- In₂RuAlO₆ [R3̄, No. 148]: MACE-MPA-0 (machine-learned potential) bulk modulus B0 150 GPa
- Ti₂Zr₂CN₃ [R3̄m, No. 166], constrained to the Hf₂Zr₂CN₃ lattice: DFT-r2SCAN calculated E_gap 0.0 eV
- V₇Ni [Im3̄m, No. 229]: DFT-PBEsol N(E) within ~0.2 eV of EF 1.215 states/eV per atom, GH 53.02 GPa, E_VRH 146.4 GPa, second-order elastic constant C11 324.1 GPa, second-order elastic constant C12 145.2 GPa, second-order elastic constant C44 36.84 GPa
- TiSnS2Se2 [Cm]: r2SCAN+D3(BJ) N(E) within ~0.2 eV of EF 0.196 states/eV per atom
- Pt₄TiSSe₉ [P3m1, No. 156]: r2SCANh calculated smallest valence-to-conduction band gap at the same k-point 0.285 eV
- CeNi₂P₂ [I4/mmm, No. 139]: DFT-r2SCAN (remark: doubtful) unit cell dimension c 9.329 Å, first-shell P bond distance (max.) 2.358 Å
- ScB₄Sb₅ [I4̄, No. 82]: mBJ CBM effective mass 0.88 m₀
- RhIn3 [P42/mnm], +2.25% biaxial strain in the (110) plane, other dimensions held: DFT-r2SCAN N(E) within ~0.4 eV of EF 0.365 states/eV per atom, E_strained − E_unstrained 12.88 meV/atom, mean biaxial stress (tension positive) 3.950 GPa